First-principles data

We ran r²SCAN on SnCoZr(11-21) in No. 189 (remark: on the ZrCo side of (11−21), with the saddle 0.41 eV below the gas) and found that its r2SCAN NH3(g) dissociative chemisorption barrier is 0.00 eV.